| crystal | space group | system | method | remark | result |
|---|---|---|---|---|---|
| orthorhombic CaLaNi₄In₂ | Pmm2, #25 | neutral antisite lanthanum on the indium sublattice (La(In)) (site 1 of 2), supercell of 32 atoms | DFT-r2SCAN | - | density of states within about 0.4 eV of the Fermi energy 0.703 states/eV per atom |
| monoclinic ordered TlCl₀.₆Br₀.₄ | C2/m, #12 | oxygen incorporated on the chlorine sublattice (O(Cl)) (6-fold site), 16.7% O doping | DFT-PBEsol | - | total magnetic moment per cell 1 μB; highest spin moment of any atom 0.355 μB |
| tetragonal BaPdCuSb₂ | P4/nmm, #129 | - | DFT-PBEsol | - | bulk modulus K 77 GPa |
| cubic MgFeRhPt | F4̄3m, #216 | (110) surface, 4.3 Å thick film | DFT-r2SCAN | - | WF 4.31 eV |
| monoclinic CdHg₆Te₇ | Cm, #8 | bromine incorporated on the tellurium sublattice (Br(Te)) (site 6 of 7), on 1 of 21 sublattice sites | r²SCAN-L | doubtful: it includes the strain energy of another functional's geometry | substitution energy E_sub -0.33 eV |
| monoclinic Sc₄SiTe₃ | P2/c, #13 | selenium incorporated on the tellurium sublattice (Se(Te)) (site 1 of 3), on 1 of 12 sublattice sites | HSE12 | - | density of states within about 0.4 eV of the Fermi energy 0.323 states/eV per atom |
| Mg5Pt6Ni | Immm | neutral B interstitial, 36-atom cell, from the pure elements | DFT-HSE06 | doubtful: it includes the strain energy of another functional's geometry | defect formation enthalpy ΔHf -0.64 eV |
| monoclinic Ca₂ScBiO₆ | P2₁/c, #14 | (010) surface, 5.8 Å thick film | DFT-r2SCAN | - | electron affinity χ 4.06 eV |